DFT results

Compound  Space group  Functional  Bulk modulus [GPa]
hexagonal Pt3BaLi2  P6/mmm  r2SCAN meta-GGA  94
orthorhombic NiTaP  Pnma  r2SCAN meta-GGA  248